crystal & space group & theory & volume per atom [A^3/atom] \\
\hline
TiSnS$_2$Se$_2$ & Cm & rev-vdW-DF2 & 23 \\
Al6AsP5 & P31m & RPBE & 22 \\
Nb$_2$Cr$_2$CN & P4mm & MACE-MPA-0 (machine-learned potential) & 12 \\
Ba$_6$PbSnO$_2$ & P4/mmm & SevenNet-0+D3(BJ) (machine-learned potential) & 33 \\